First-principles data

C diffusion along the coincidence interface of Ru(0001) with N-terminated wurtzite AlN(000-1), matched at 4:3 surface cells, rotated by 30°, AlN strained by 0.5% and 0.5% by DFT (r2SCAN) (remark: this method missed its lab check; an idealized interface) => substitutional carbon energy relative to the most stable carbon state there 0.75 eV, interstitial C energy relative to the most stable C site there 0.00 eV
non-crystalline InGaZnO₄, O atom (bonded to 1 In and 3 Zn; 2.32 Å from the defect) at an O vacancy with one H 2.7 Å away (charge -1; as H on metal; the missing O was bonded to 1 In and 3 Zn; the metals nearest to the vacant site are In at 1.4 Å, Zn at 2.2 Å, Zn at 2.4 Å, Zn at 3.0 Å and In at 3.2 Å) by DFT (r2SCAN) (remark: such values missed their lab check; a learned potential made the glass; metals trap two of the electrons, and in HSE06 such forms are almost never as stable as charge +1; includes a lasting rearrangement of the glass) => nuclear quadrupole coupling constant C_Q of ¹⁷O -2.53 MHz, asymmetry η_Q of the quadrupole coupling tensor 0.85
one Zn atom on free-standing monolayer 1H-WSe2 with O in place of one Se of the upper face, where it lands from below by r²SCAN+rVV10 => net atomic charge of Zn from Bader analysis 0.05 e, Hirshfeld-partitioned spin magnetization on Zn 0.00 μB, net spin moment 0.0 μB, shortest Zn-Se distance 3.44 angstrom
one F atom on a suspended h-BN monolayer with a six-atom vacancy formed by removing one ring by r²SCAN+rVV10 (remark: r2SCAN+rVV10 missed the one such barrier measured; the top is no saddle, but the path's highest minimum) => ΔE from the free atom to the saddle point for through-sheet diffusion -5.57 eV, energy of the penetration transition state referenced to ½ F₂ -4.73 eV, relative energy of the penetration transition state, pristine-sheet adatom reference -3.94 eV
Ir(111), with a quarter layer of O in fcc hollows (2×2), band of the O-H stretch of weakly hydrogen-bonded OH bonded to two Ir (one mode per cell) at the reacting site after the step RuCp2 → C10H9Ru* + H* (RuCp2 dissociates at a C-H bond of a ring), 1.0 nm² cell by r²SCAN+rVV10 (remark: such values missed their lab check in r2SCAN+rVV10; the product may have lower forms; rough for a hydrogen-bonded group) => 0→1 transition wavenumber (Morse oscillator estimate) 2962 cm⁻¹
tetragonal (P42/nmc) HfO2 with Sr on 3.12% of the cation sites and Ta on 6.25% of the cation sites, stress-free, one quasi-random Hf29Ta2SrO64 cell by r²SCAN+rVV10 (remark: the tetragonal cell is distorted, and is tetragonal only on average) => Ta effective coordination number 5.7, average first-shell bond length of Ta 1.981 angstrom, Hf effective coordination number 6.8, average first-shell bond length of Hf 2.139 angstrom, Sr effective coordination number 8.0, average first-shell bond length of Sr 2.430 angstrom
the reaction Hf(NH3)Cl3* → Hf(NH2)Cl3* + H* on Hf/N-terminated HfN(100) by rev-vdW-DF2 (remark: this method missed its lab check; the barrier may be too low, as DFT didn't follow the whole path) => forward barrier E_a,fwd, referenced to the adsorbed reactant 0.25 eV
cristobalite-like GeSe2 (space group I-42d), interstitial Ag by DD-RSH-CAM (remark: a lower state may be missing; less sure for a partly filled d or f shell; a charge may not be stable; this method missed its lab check) => (-/2-) thermodynamic transition level above the valence band edge 2.82 eV, (-/2-) thermodynamic transition level below the conduction band edge 0.03 eV